Mg3Zr12Ti (P4/mmm)
functional: r2SCAN
real part of the relative permittivity at 633 nm: -5.8
imaginary part of the relative permittivity at 633 nm: 20

Hf2NbB6 (P6/mmm)
functional: r2SCAN
real part of the relative permittivity at 633 nm: 0.77
imaginary part of the relative permittivity at 633 nm: 13

W3NiRh4 (I4/mmm)
functional: r2SCAN
real part of the relative permittivity at 633 nm: 4.2
imaginary part of the relative permittivity at 633 nm: 41

Sm2Ni2In (Cmmm)
functional: r2SCAN
real part of the relative permittivity at 633 nm: -4.4
imaginary part of the relative permittivity at 633 nm: 18

B2 ruthenium monoaluminide (Pm-3m)
functional: r2SCAN
real part of the relative permittivity at 633 nm: -4.4
imaginary part of the relative permittivity at 633 nm: 2.6

Rh5IrPd2 (I4/mmm)
functional: r2SCAN
real part of the relative permittivity at 633 nm: -34
imaginary part of the relative permittivity at 633 nm: 29

AgCu2SbSe4 (I-42m)
functional: r2SCAN
real part of the relative permittivity at 633 nm: 7.8
imaginary part of the relative permittivity at 633 nm: 6.3

AuSn4Se2S (P2/m)
functional: r²SCAN+rVV10
real part of the relative permittivity at 633 nm: -3.7
imaginary part of the relative permittivity at 633 nm: 23

Zr6MnAu2 (P-62m)
functional: r2SCAN
real part of the relative permittivity at 633 nm: -2.3
imaginary part of the relative permittivity at 633 nm: 18

Ba2Cu6P5 (I4/mmm)
functional: r2SCAN
real part of the relative permittivity at 633 nm: -1.0
imaginary part of the relative permittivity at 633 nm: 5.9

Sr2CaPd3As4 (P-4m2)
functional: r2SCAN
real part of the relative permittivity at 633 nm: -0.88
imaginary part of the relative permittivity at 633 nm: 6.0

InSb2Se (Cm)
functional: r²SCAN+rVV10
real part of the relative permittivity at 633 nm: 7.3
imaginary part of the relative permittivity at 633 nm: 28

WPt8Zn2 (C2/m)
functional: r2SCAN
real part of the relative permittivity at 633 nm: 1.0
imaginary part of the relative permittivity at 633 nm: 40

Pt3Zn2 (P4/mmm)
functional: r2SCAN
real part of the relative permittivity at 633 nm: -7.4
imaginary part of the relative permittivity at 633 nm: 17

HfCrAl5 (P4/mmm)
functional: r2SCAN
real part of the relative permittivity at 633 nm: 3.2
imaginary part of the relative permittivity at 633 nm: 18

W2Mo (P-3m1)
functional: r2SCAN
real part of the relative permittivity at 633 nm: 3.9
imaginary part of the relative permittivity at 633 nm: 30

Ba2RhGa3 (P63/mmc)
functional: r2SCAN
real part of the relative permittivity at 633 nm: -1.7
imaginary part of the relative permittivity at 633 nm: 13

Y3Pd5Cu2 (P4/mbm)
functional: r2SCAN
real part of the relative permittivity at 633 nm: -5.8
imaginary part of the relative permittivity at 633 nm: 16

Ca2Pd6Sn (P-3m1)
functional: r2SCAN
real part of the relative permittivity at 633 nm: -5.2
imaginary part of the relative permittivity at 633 nm: 17

Mg6Cu7 (R-3m)
functional: r2SCAN
real part of the relative permittivity at 633 nm: -21
imaginary part of the relative permittivity at 633 nm: 14

AgZnIn2 (Amm2)
functional: r2SCAN
real part of the relative permittivity at 633 nm: -34
imaginary part of the relative permittivity at 633 nm: 22

LaZn2GaGe (P4/nmm)
functional: r2SCAN
real part of the relative permittivity at 633 nm: 3.3
imaginary part of the relative permittivity at 633 nm: 26

ZnGa4Al7 (P-3m1)
functional: r2SCAN
real part of the relative permittivity at 633 nm: -58
imaginary part of the relative permittivity at 633 nm: 25

Na2CaZnBi2 (Pmc21)
functional: r²SCAN+rVV10
real part of the relative permittivity at 633 nm: 19
imaginary part of the relative permittivity at 633 nm: 11